Computed values

r²SCAN predicts that silver in an interstitial position (Agᵢ) in β-silicon nitride (net spin 0 μB at charge +1 and 1 μB at charge 0) (remark: from an extrapolated curve; such barriers missed their lab check, and real ones can be far lower) has an electron capture barrier Eb (classical, CCD, initial charge state q = +1) of 0.06 eV.
DD-r2SCAN gives indium replacing hafnium next to an oxygen vacancy (In(Hf)–V(O)) in baddeleyite-type hafnia (on the O site with 3 Hf neighbours at a mean 2.08 Å, net spin 0 μB at charge +1 and 1 μB at charge 0) (remark: one charge is never the lowest (negative U); the host also self-traps holes; such barriers missed their lab check, and real ones can be far lower) a height of the crossing point above the initial-state minimum in the configuration coordinate diagram, hole capture at q = 0 of 1.67 eV and a nonradiative hole capture barrier in the Marcus approximation, charge state 0 before capture of 1.35 eV.